Crystal, Symmetry, System, Theory, Remark, Result
ordered Ga0.875Al0.125As, F-43m, "oxygen-for-arsenic substitution, ordered alloy, 16e site, 1 Al + 3 Ga neighbours at a mean 2.45 Å", DD-RSH-CAM, -, O–Al nearest-neighbour bond length for charge +1 1.83 Å; displacement of O from the lattice site in charge state +1 0.51 Å; O–Al nearest-neighbour bond length for charge -1 1.76 Å; displacement of O from the lattice site in charge state -1 0.84 Å
ordered AlSb0.125As0.875, F-43m, "oxygen-for-antimony substitution, alloy with ordered site occupancies", r²SCAN, this charge state isn't settled, O–Al nearest-neighbour bond length for charge 0 1.90 Å; displacement of O from the lattice site in charge state 0 0.66 Å; O–Al nearest-neighbour bond length for charge -1 1.85 Å; displacement of O from the lattice site in charge state -1 0.85 Å